Crystal, Space group, Method, Remark, Result
HfTiB4, "Immm, #71", DFT-r2SCAN, -, "real dielectric function ε_1(633 nm) 1.2; optical dielectric constant (imaginary part, 633 nm) 22"
Mg2TiIr5B2, "P4/mbm, #127", DFT-r2SCAN, -, electronic DOS at the Fermi energy 0.21 per eV per atom
Sr4P3, "I-43d, #220", r2SCAN+rVV10, "metallic, and in good metals electrons carry most of the heat", bulk-to-shear modulus ratio 1.84; v_l 4.53 km/s; shear-wave speed c_s 2.54 km/s; average sound velocity 2.83 km/s; Debye temp. 278 K; minimum lattice thermal conductivity 0.58 W m-1 K-1
Y4SbSe3, "I4/mmm, #139", r2SCAN+rVV10, -, ΔH_f -1.9 eV atom⁻¹
FePtAs6, "C2/m, #12", DFT-r2SCAN, -, energy above the hull (EAH) 0.0 meV per atom; E_coh per atom 3.75 eV atom⁻¹; crystal density 7.84 g/cm^3; ΔE_f with SOC -0.302 eV atom⁻¹
HfZr2TiN, "P4/mmm, #123", DFT-r2SCAN, -, ρλ product along the least favorable axis 19.4 ×10⁻¹⁶ Ω m²
Ca2FeTa2O8, "C2/c, #15", r2SCAN+U, -, ΔH_f -3.0 eV atom⁻¹
Sc3NiAl2C, "Fd-3m, #227", DFT-r2SCAN, -, bulk modulus under hydrostatic loading 122 GPa
CsBrF, I4/mmm, r2SCAN+rVV10, -, ΔH_f -2.0 eV atom⁻¹
CrCo2ZnC, "P4/mmm, #123", DFT-r2SCAN, -, average volume per atom 11 Å³ per atom
YMg4Pd, Pmma, DFT-r2SCAN, -, electronic DOS at the Fermi energy 0.52 per eV per atom
Na3PbCl6, "R-3, #148", r2SCAN+rVV10, -, energy above the hull (EAH) 60 meV per atom; E_coh per atom 3.13 eV atom⁻¹; crystal density 3.01 g/cm^3; ΔE_f with SOC -1.661 eV atom⁻¹
Cs2GaNpBr6, "C2/m, #12", r2SCAN+rVV10, -, conduction-band effective mass 43.00 m0
LaIr2Si4, "Pnma, #62", DFT-r2SCAN, -, per-atom electron population of the occupied Si(3p) states 2.6; centre of gravity of the occupied Si 3p states with respect to the Fermi energy -4.14 eV
Ba2RhC2, "P-3m1, #164", DFT-r2SCAN, -, shear modulus μ 13.9 GPa; E 38.7 GPa; Poisson's ratio σ 0.40; crystal density 5.66 g/cm^3; bulk modulus under hydrostatic loading 55.2 GPa; universal anisotropy factor A_U 57
CaAu2Al, "R-3m, #166", DFT-r2SCAN, -, theoretical band gap with SOC 0.00 eV